Calculated properties

Q³ α-cristobalite SiO₂(101) surface (4.9 SiOH nm⁻²), band of the Si-O stretch of O bonded to La and Si (the lower in wavenumber of 2 such; one mode per cell) at the reacting site before the step La-O-H* + HfCl4 → La-O-HfCl3* + HCl (earlier: LaCp3 binds at O-H and loses Cp as CpH, then H2O replaces the grafted group's Cp with OH, releasing CpH (twice)), 1.6 nm² surface cell | PBEsol (remark: other bonds also changed, which the equation doesn't show) | mean length of the bonds involved in the stretch 1.588 Å
bare Mo(110), band of the C-C stretch of CH bonded to two C and Mo (mixed with the bend of CH bonded to two C and Mo; the highest in wavenumber of 3 such; one mode per cell) at the reacting site after the step C5H5* → C5H4* + H* (earlier: Cp is adsorbed alone), 1.1 nm² cell | rev-vdW-DF2 (remark: the product may have lower forms) | mean length of the bonds involved in the stretch 1.442 Å
(110)-oriented silicon with hydrogen surface termination outside the reaction site, band of the Si-Cl stretch of Cl bonded to Si (mixed with the motion of the slab's own bonds; 3 modes per cell) at the reacting site after the step SiH2Cl2(g) → SiH2Cl* + Cl* (at two bonded surface atoms (bare Si and bare Si)), 1.3 nm² surface cell | rev-vdW-DF2 (remark: the product may have lower forms) | mean length of the bonds involved in the stretch 2.089 Å
β-Si₃N₄(0001) with NH₂ and NH coverages of 6.0 and 6.0 nm⁻², band of the antisymmetric N-H stretch of weakly hydrogen-bonded NH2 bonded to Si (the lower in wavenumber of 2 such; 2 modes per cell) at the reacting site after the step N-H* + HfI4 → N-HfI3* + HI, 1.5 nm² surface cell | PBEsol (remark: the product may have lower forms) | mean length of the bonds involved in the stretch 1.023 Å
hydroxylated α-Al₂O₃(0001) slab bearing 15.3 bridging OH per square nanometer of surface, band of the Ru-C stretch of C bonded to O and Ru (one mode per cell) at the reacting site after the step Ru(dmbd)(CO)3 → Ru(dmbd)(CO)2* + CO (dmbd = 2,3-dimethylbutadiene), 1.4 nm² surface cell | PBEsol (remark: the product may have lower forms) | mean length of the bonds involved in the stretch 1.871 Å
bare Ir(111), band of the Ir-H stretch of IrH bonded to 9 Ir (one mode per cell) at the reacting site after the step Pt(MeCp)Me3 → C9H15Pt* + H* (Pt(MeCp)Me3 dissociates at a C-H bond of the ring's methyl), 1.0 nm² cell | rev-vdW-DF2 (remark: the product may have lower forms) | mean length of the bonds involved in the stretch 1.609 Å
hydroxylated hexagonal La₂O₃(0001) surface with 10.0 OH/nm², band of the Si-O stretch of O bonded to three La and Si (mixed with the symmetric La-O stretch of O bonded to three La and Si; one mode per cell) at the reacting site after the step O-H* + SiMe3(NMe2) → O-SiMe3* + HNMe2, 1.2 nm² surface cell | PBEsol (remark: one of several forms of this termination; the product may have lower forms) | mean length of the bonds involved in the stretch 1.638 Å
clean Rh(111), band of the symmetric C-H stretch of CH3 bonded to C (the lower in wavenumber of 2 such; one mode per cell) at the reacting site after the step ZnEt2 → ZnEt* + Et*, 1.0 nm² surface cell | r2SCAN+rVV10 (remark: the product may have lower forms) | mean length of the bonds involved in the stretch 1.103 Å | Cartesian interatomic force constant along the bond 27.1 eV/Å²
clean Al(111), band of the antisymmetric Ru-C stretch of CH bonded to two C and Ru (mixed with the skeletal bend at CH bonded to two C and Ru; 2 modes per cell) at the reacting site after the step RuCp2 → Ru(C5H5)* + C5H5*, 1.1 nm² surface cell | r2SCAN+rVV10 (remark: the product may have lower forms) | mean length of the bonds involved in the stretch 2.258 Å | Cartesian interatomic force constant along the bond 4.2 eV/Å² | contribution of the assigned motion to the band 67 %
AlN(10-10), with one NH2 on each top Al and one H on each top N, band of the antisymmetric N-H stretch of NH2 bonded to Al and Hf (one mode per cell) at the reacting site before the step N-H* + N-Hf(NH2)3* → (N)2Hf(NH2)2* + NH3 (earlier: HfCl4 binds at N-H and loses Cl as HCl, then NH3 replaces the grafted group's Cl with NH2, releasing HCl (three times)), 0.9 nm² cell | PBEsol (remark: another conformer than in r2SCAN+rVV10) | mean length of the bonds involved in the stretch 1.029 Å
clean Ru(0001), band of the symmetric Ti-Cl stretch of Cl bonded to Ru and Ti (mixed with the Ti-Cl stretch of Cl bonded to two Ru and Ti; Ru-Ti stretch of Ti bonded to three Cl and Ru; one mode per cell) at the reacting site after the step TiCl4 → TiCl3* + Cl*, 1.0 nm² surface cell | PBEsol (remark: the product may have lower forms) | mean length of the bonds involved in the stretch 2.321 Å
amorphous InGaZnO₄ surface carrying 6.9 × 10¹⁴ OH/cm², band of the Si-O stretch of O bonded to Ga and Si (mixed with the Ga-O stretch of O bonded to Ga and Si; one mode per cell) at the reacting site after the step O-H* + SiH3(NiPr2) → O-SiH3* + HNiPr2, 1.2 nm² surface cell | PBEsol (remark: one small patch, and a learned potential made the glass; the product may have lower forms) | mean length of the bonds involved in the stretch 1.632 Å